Computed values

At the HISS level, a near-interface V_As plus H for Al2O3 on As-terminated GaAs(001) (0.7 Å below the upper Al2O3/As-terminated GaAs(001) interface (interface 1), in the GaAs) (remark: one site in one model; the glass itself may hold the carrier; its depth differs with its charge; the same calculation in HSE06 missed its lab check) shows a trap energy ET − EV for the 0/-1 transition, with respect to the GaAs valence band of 1.01 eV.